Calculated properties

| Crystal | Case | Method | Remark | Standard ΔG at 25 °C [kJ mol⁻¹] |
|---|---|---|---|---|
| the aqueous conversion of [Mn(C6H4O2)(OH)(H2O)2]⁻ (distorted trigonal bipyramidal, sextet, ligand bound by 2 phenolic O) to [Mn(C6H5O2)(OH)2(H2O)]⁻ (tetrahedral, sextet, ligand bound by 1 phenolic O, protonated at phenolic O) | balanced by liquid water; ligand, in any protonation state: catecholate | PBE0-D3(BJ)/SMD//B3LYP-D4 with no outer waters | not checked against measurements | 18.4 |
| aqueous conversion of [Ba(C2H4O7P2)(H2O)4]²⁻ (distorted capped trigonal prismatic, singlet, ligand bound by 3 phosphoryl O, protonated at alcohol O) to [Ba(C2H4O7P2)(H2O)6]²⁻ (dodecahedral, singlet, ligand bound by 2 phosphoryl O, protonated at alcohol O) | balanced by liquid water; ligand, in any protonation state: 1-hydroxyethane-1,1-diphosphonate | ωB97M-V/SMD//B3LYP-D4 with no outer waters | not checked against measurements | 14.2 |